First-principles data

alpha-quartz SiO2 (space group P3221), C on Si's site next to Mg on Si's site, charge -1, spin 1/2, about C1 symmetry, nucleus: O with 1 Si at 1.66 Å, with the most spin by DD-PBE0 on HSE06 geometries => ¹⁷O hyperfine coupling (A_xx + A_yy + A_zz)/3 -49.8 MHz, A_dip(¹⁷O) (A∥ = A_iso + 2A_dip) -138 MHz, ¹⁷O quadrupolar coupling constant C_Q -15.9 MHz, site spin magnetisation (Voronoi-cell integration) 0.951 electrons
ferroelectric orthorhombic hafnium dioxide, nearest-neighbor N_O–V_O pair, charge 0, spin 1/2, on the O site with 3 Hf at a mean 2.10 Å and the O site with 4 Hf at a mean 2.18 Å, about C1 symmetry, nucleus: O with 3 Hf at 2.04 to 2.13 Å, 3.23 Å from the atom with the most spin by DD-PBE0 on HSE06 geometries (remark: the electron may be partly the host's own) => ¹⁷O hyperfine coupling (A_xx + A_yy + A_zz)/3 -14.1 MHz, A_dip(¹⁷O) (A∥ = A_iso + 2A_dip) -3.92 MHz, ¹⁷O quadrupolar coupling constant C_Q 1.42 MHz, site spin magnetisation (Voronoi-cell integration) 0.051 electrons
β-gallia (space group C2/m), Mg_Ga defect, charge 0, spin 1/2, on the Ga site with 6 O at a mean 2.00 Å, about C1 symmetry, nucleus: O with 2 Ga at 1.81 to 1.82 Å and 1 Mg at 1.98 Å, 2.86 Å from the atom with the most spin by DFT-HSE06 => ¹⁷O hyperfine coupling (A_xx + A_yy + A_zz)/3 -6.13 MHz, A_dip(¹⁷O) (A∥ = A_iso + 2A_dip) -5.85 MHz, ¹⁷O quadrupolar coupling constant C_Q 5.49 MHz, quadrupole asymmetry parameter 0.58, site spin magnetisation (Voronoi-cell integration) 0.032 electrons, s-orbital spin population in the atom's PAW sphere 0.001 electrons
wurtzite ZnO (space group P63mc), Ru on Zn's site, charge +1, spin 5/2, about C3v symmetry, nucleus: O with 3 Zn at 2.02 Å and 1 Ru at 2.05 Å, 2.05 Å from the atom with the most spin, mean of 4 alike by r2SCAN on HSE06 geometries (remark: in a test radical the isotropic part was over 25% off the all-electron value) => ¹⁷O hyperfine coupling (A_xx + A_yy + A_zz)/3 -20.1 MHz, A_dip(¹⁷O) (A∥ = A_iso + 2A_dip) -2.07 MHz
monoclinic indium gallium zinc oxide (InGaZnO4) (space group P2/m), nearest-neighbor Sn_Ga–O_i pair, Ga and Zn ordered in rows, charge 0, spin 1/2, about C1 symmetry, nucleus: O with 1 Ga at 1.84 Å, 2 Zn at 2.14 to 2.15 Å and 1 In at 2.38 Å, with the most spin by DFT-HSE06 (remark: this charge is never the stable one) => ¹⁷O hyperfine coupling (A_xx + A_yy + A_zz)/3 -73.6 MHz, A_dip(¹⁷O) (A∥ = A_iso + 2A_dip) -87.0 MHz, ¹⁷O quadrupolar coupling constant C_Q -7.75 MHz, quadrupole asymmetry parameter 0.33, site spin magnetisation (Voronoi-cell integration) 0.519 electrons, s-orbital spin population in the atom's PAW sphere 0.013 electrons
anatase TiO2 (space group I41/amd), vacancy of Ti, charge 0, spin 1, about C1 symmetry, nucleus: O with 3 Ti at 1.87 to 2.15 Å, 3.53 Å from the atom with the most spin by r2SCAN on HSE06 geometries (remark: the state is in doubt; in a test radical the isotropic part was over 25% off the all-electron value) => ¹⁷O hyperfine coupling (A_xx + A_yy + A_zz)/3 -1.84 MHz, A_dip(¹⁷O) (A∥ = A_iso + 2A_dip) -1.40 MHz
monoclinic ZrO2 (space group P21/c), interstitial Zr, charge -1, spin 1/2, about C1 symmetry, nucleus: O with 4 Zr at 2.14 to 2.26 Å, 2.15 Å from the atom with the most spin by DFT-HSE06 => ¹⁷O hyperfine coupling (A_xx + A_yy + A_zz)/3 -5.55 MHz, A_dip(¹⁷O) (A∥ = A_iso + 2A_dip) -2.35 MHz, site spin magnetisation (Voronoi-cell integration) 0.017 electrons, s-orbital spin population in the atom's PAW sphere 0.001 electrons, N_p↑ − N_p↓ in the atom's PAW sphere 0.006 electrons
α-aluminium oxide, H_i defect, charge 0, spin 1/2, about S6 symmetry, nucleus: O with 4 Al at 1.86 to 1.98 Å and 1 H at 2.03 Å, 2.03 Å from the atom with the most spin, mean of 6 alike by r2SCAN on HSE06 geometries (remark: this charge is never the stable one; in a test radical the isotropic part was over 25% off the all-electron value) => ¹⁷O hyperfine coupling (A_xx + A_yy + A_zz)/3 -42.2 MHz, A_dip(¹⁷O) (A∥ = A_iso + 2A_dip) -9.75 MHz